| Crystal | Symmetry | Functional | Compression modulus [GPa] |
|---|---|---|---|
| Al$_{3}$Ga$_{3}$O$_{8}$ | Cm, No. 8 | r²SCAN | 146 |